DFT results

Sn$_3$Bi$_2$ [P$\bar{3}$m1, trigonal] was studied in DFT (PBEsol), where its cell volume per atom equals 33.9 Å^3/atom. Within PET-OMAD-S (machine-learned potential), Li$_2$TiWO$_6$ [R3, rhombohedral] (-1.5% axial strain in the [0001] direction) is found to have a cell volume per atom of 9.9 Å^3/atom. Sc$_2$InN$_3$ [P$\bar{3}$m1, trigonal] was studied in PET-OMAD-S (machine-learned potential), where its cell volume per atom equals 11.6 Å^3/atom. Within r²SCAN+rVV10, Si$_5$C$_7$ [Amm2, orthorhombic] is found to have a cell volume per atom of 13.3 Å^3/atom.